DFT results

Sr3Hf2SnO9 [P4/mmm, No. 123] was studied in DFT (PBEsol), where its formation energy equals -3.09 eV/atom.

Within rev-vdW-DF2, PtPdSe2S2 [P2_1, No. 4] (+3% uniaxial strain along [100]) is found to have a strain-induced change in total energy of 8.045 meV atom⁻¹ and a longitudinal stress in uniaxial tension (+) or compression (−) of 4.002 GPa.

Sn4C3Ge [P3m1] (+1.5% biaxial strain in the (11-20) plane, other dimensions held) was studied in DFT (PBEsol), where its average nearest-neighbor distance equals 2.260 Å, its d_min(C–first shell) equals 2.204 Å and its first-shell C bond distance (max.) equals 2.251 Å.

FeSi-type RuSi [P213] (+1% biaxial strain in the (001) plane) was studied in DFT (PBEsol), where its strain-induced change in total energy equals 2.400 meV atom⁻¹ and its mean in-plane normal stress in the tension-positive convention equals 3.084 GPa.

NiGa2O4 (nickel gallate) [R3m, No. 160] was studied in DFT (PBEsol), where its largest on-site spin moment equals 1.425 Bohr magnetons.

BP (boron phosphide) [Fmm2, No. 42] was studied in DFT-LDA, where its energy difference ΔE with respect to the P63/mmc phase equals 10.27 meV atom⁻¹.

ordered HgCaAs0.5Sb0.5 [P4mm, No. 99] was studied in PET-OMAD-S (machine-learned potential), where its formation energy equals -0.52 eV/atom.

Within DFT (PBE), TiMo6Al [Pm-3] (+1.5% uniaxial strain along [111]) is found to have a DOS near EF (about ±0.2 eV) of 0.719 states/eV per atom, a strain-induced change in total energy of 2.005 meV atom⁻¹ and a longitudinal stress in uniaxial tension (+) or compression (−) of 2.886 GPa.

Within DFT (r2SCAN), TiVO4 [Cm] (+2.4% biaxial strain in the (010) plane) is found to have a theoretical energy band gap of 0.41 eV.

Ruddlesden-Popper strontium orthotitanate [I4/mmm, No. 139] (-2% biaxial strain in the (110) plane) was studied in rigid-ion Morse (force field), where its strain-induced change in total energy equals 9.554 meV atom⁻¹ and its mean in-plane normal stress in the tension-positive convention equals -5.738 GPa.

MoReS2Te2 [P-6m2, No. 187] was studied in rev-vdW-DF2 (remark: without LO-TO splitting), where its highest-frequency Γ mode without LO–TO splitting equals 421 cm-1.

MgBi [P-6m2, No. 187] (-2% biaxial strain in the (0001) plane) was studied in DFT (r2SCAN) (remark: doubtful: it relaxed to a cell whose proportions differ from the given one's by over 8%), where its lowest optical phonon frequency at Γ (imaginary shown as negative) equals 126.7 cm-1.

Within MACE-MPA-0+D3(BJ) (machine-learned potential), KYS2 [R-3m, No. 166] is found to have a formation energy of -2.04 eV/atom.

Within DFT (PBEsol), In2Al5As7 [I-4m2, No. 119] is found to have a formation energy of -0.35 eV/atom.

AuIn [P4/mmm, No. 123] (+1% uniaxial strain along [001]) was studied in MACE-MPA-0 (machine-learned potential), where its strain-induced change in total energy equals 0.067 meV atom⁻¹ and its longitudinal stress in uniaxial tension (+) or compression (−) equals 0.091 GPa.

Ta4WZr2C7 [Cm, No. 8] was studied in DFT (PBE), where its DOS near EF (about ±0.4 eV) equals 0.298 states/eV per atom.